Calculated properties

NaCa3Si8 (R-3m); r2SCAN; total magnetic moment per atom 0.0 Bohr magnetons per atom
MgIn2 (I4/mmm); r2SCAN+rVV10; total magnetic moment per atom 0.0 Bohr magnetons per atom
TiTa3S2 (P4/nmm); vdW-DF3-opt2; total magnetic moment per atom 0.0 Bohr magnetons per atom
Bi2MgO6 (Pnma); r2SCAN; total magnetic moment per atom 0.0 Bohr magnetons per atom